{"compound": "hydroxylated α-Al2O3(0001) surface with 15.3 bridging OH groups per nm²", "system": "band of the O-H stretch of OH bonded to two Al (the higher in wavenumber of 2 such; 3 modes per cell) at the reacting site before the step Ru(dmbd)(CO)3 → Ru(dmbd)(CO)2* + CO (dmbd = 2,3-dimethylbutadiene), simulation cell of 1.4 nm²", "method": "r²SCAN+rVV10", "remark": "not checked against measurements", "IR intensity per cell with the field normal to the surface [km/mol]": 38}
{"compound": "AlN (aluminium nitride)", "system": "Ca_Al, charge 0, spin 1/2, about Cs symmetry, nucleus: Ca with 5 N at 2.18 to 2.91 Å, part of the defect, 2.22 Å from the atom with the most spin", "method": "PBEsol on HSE06 geometries", "remark": "the isotropic part lacks core polarization", "isotropic hyperfine coupling constant a_iso of ⁴³Ca [MHz]": 6.82, "anisotropic ⁴³Ca hyperfine constant b (A∥ = a + 2b) [MHz]": -8.49}